{"formula": "GaGeO3", "sg": "P-31m", "xc": "DD-RSH-CAM", "theoretical smallest direct gap [eV]": 5.218}
{"formula": "MgPb2SSe2", "sg": "P-3m1", "xc": "HSE12s", "theoretical smallest direct gap [eV]": 1.107}
{"formula": "Li2ZnGeS4", "sg": "I-42m", "xc": "r2SCAN-L", "theoretical smallest direct gap [eV]": 2.444, "measured": "Li2ZnGeS4 (β, monoclinic, Pc): band gap = 3.49 eV"}
{"formula": "MoN2 (molybdenum dinitride)", "sg": "P63/mmc", "xc": "AM05", "theoretical smallest direct gap [eV]": 1.233}
{"formula": "BaSrSc4S4Se4", "sg": "C222", "case": "at 4 GPa", "xc": "hybrid DFT (HSE06)", "theoretical smallest direct gap [eV]": 3.097}
{"formula": "SrCaSn2O6", "sg": "Imm2", "case": "lattice parameters set to SrPbSn2O6 values", "xc": "hybrid DFT (HSE06)", "theoretical smallest direct gap [eV]": 3.373}
{"formula": "KGaGe", "sg": "P63/mmc", "xc": "hybrid DFT (HSE06)", "theoretical smallest direct gap [eV]": 0.914}
{"formula": "BiPO4 (bismuth orthophosphate)", "sg": "Cmcm", "xc": "GW (G₀W₀@PBEsol)", "theoretical smallest direct gap [eV]": 5.600}